Task: estimate the r2SCANh result for rhombohedral ErAlB₂O₆ (R-3, rhombohedral).
Answer: theoretical band gap Eg 5.3 eV